Calculated properties

- MgO(100) surface (P42/mnm), 11.1-Å-thick slab: r2SCAN+D4 ionization energy 5.75 eV; vs lab value: MgO (rock-salt, Fm-3m): ionisation energy = 6.7 eV ((100) face)
- fcc Co(110) surface, 5.0-Å-thick slab: PBEsol net magnetic moment 1.75 μB/atom
- ordered Ge0.5Si0.5O2(100) surface (Cmmm), 12.3-Å-thick slab: r2SCAN+D3(BJ)-ATM calculated smallest direct gap 3.753 eV
- Sb2SeTe2, two-dimensional crystal, biaxial strain ε_∥ = +0.75%: HSE06 (remark: doubtful) ionization energy 5.76 eV